crystal, space group, case, functional, mean nearest-neighbour (NN) spacing [Å], shortest N–X distance (X in the first shell) [Å], distance from nitrogen to the furthest atom in its first coordination sphere [Å]
rock-salt InN, "Fm3̄m, no. 225", "under uniaxial strain of +1% in the [111] direction, other dimensions fixed", HSE06 hybrid DFT, 2.327, 2.327, 2.327